Calculated properties

HSE06 run on BaPb2V6O18 (C2) finished: mean distance from Ba to its 8 nearest neighbours = 2.862 Å, mean distance from Pb to its 8 nearest neighbours = 2.738 Å
r²SCAN run on BaPbCu₄O₆ (C2/m) finished: mean distance from Ba to its 8 nearest neighbours = 2.754 Å, mean distance from Pb to its 8 nearest neighbours = 2.720 Å